DFT results

compound, case, theory, remark, result
SiH3(NEt2) adsorbed on amorphous SiO2 with 4.1 OH per nm², "coverage 0.69 × 10¹⁴ cm⁻², molecular state", r²SCAN+rVV10, "one small patch, and a learned potential made the glass; the surface is metastable, as it has a lower form", "surface distortion energy 0.17 eV; energy cost of distorting the adsorbate from its free geometry to its adsorbed geometry 0.07 eV; interaction energy (E_int) of the distorted fragments, adsorbate and surface -1.18 eV; non-local van der Waals contribution to the adsorption energy -0.37 eV"
"acetylacetone (enol) adsorbed on hydroxylated monoclinic HfO2(001), with 7.6 bridging OH per nm²", "coverage 0.95 × 10¹⁴ cm⁻², molecular state", r²SCAN+rVV10, "at best metastable, as a reacted form is lower in r2SCAN+rVV10", "surface distortion energy 0.48 eV; energy cost of distorting the adsorbate from its free geometry to its adsorbed geometry 0.88 eV; interaction energy (E_int) of the distorted fragments, adsorbate and surface -2.58 eV; non-local van der Waals contribution to the adsorption energy -0.40 eV"
"SiMeCl3 adsorbed on Si(100)-(2×1), with one H on each dimer atom", "coverage 0.85 × 10¹⁴ cm⁻², molecular state", r²SCAN+rVV10, -, "surface distortion energy 0.01 eV; energy cost of distorting the adsorbate from its free geometry to its adsorbed geometry 0.00 eV; interaction energy (E_int) of the distorted fragments, adsorbate and surface -0.32 eV; non-local van der Waals contribution to the adsorption energy -0.27 eV"
CH₃F adsorbed on the hydroxylated α-Al₂O₃ (0001) surface (15.3 bridging OH nm⁻²), "coverage 0.73 × 10¹⁴ cm⁻², molecular state", r²SCAN+rVV10, -, "surface distortion energy 0.02 eV; energy cost of distorting the adsorbate from its free geometry to its adsorbed geometry 0.00 eV; interaction energy (E_int) of the distorted fragments, adsorbate and surface -0.36 eV; non-local van der Waals contribution to the adsorption energy -0.12 eV; ΔZPE of adsorption 0.03 eV; harmonic wavenumber of the highest-frequency adsorbate mode 3137 cm⁻¹"